Task: estimate the BLYP result for an atomically thin sheet of S4 Se4 Ti1 Zr3 (remark: doubtful: it includes the strain energy of another functional's geometry).
Answer: mixing enthalpy ΔH_mix with respect to TiSSe and ZrSSe in the same 2D structure 9.887 meV per atom